{"compound": "CH3CH2CHC* → CH3CHCHC* + H* on Ru(10-11)", "method": "RPBE//rev-vdW-DF2", "remark": "not checked against measurements", "reaction energy E_rxn, non-interacting separate adsorbates [eV]": -0.32}